DFT results

r²SCAN run on VWNb2O8 in Cmm2 (remark: not the ground state) finished: net moment = 0.24 μB per atom